GGA-PBEsol gives SrCO3 (Imm2) a lowest optical phonon at the zone centre (negative if imaginary) of 100.9 cm⁻¹, a mean electronic relative permittivity of 2.761 and a long-wavelength refractive index (mean over directions) of 1.662. As measured, SrCO3 (aragonite type, Pnma) has a refractive index of 1.62 (average over the principal directions).